Pt7Pb (Fm-3m) by PBEsol -> volume per atom 15.9 Å3/atom
K2LiAg3V2O8 (P-4), biaxially strained by +2% in the (001) plane by LC-ωPBE -> calculated direct band gap 8.373 eV
AlSiO3 (P-31m) by SevenNet-l3i5+D3(BJ) (machine-learned potential) (remark: without LO-TO splitting) -> highest optical phonon frequency at Γ 780 cm-1
Mg3Y3AgCuZn (P-6) by AM05 -> D(E) averaged from about 0.2 eV below to about 0.2 eV above EF 0.885 states/eV per atom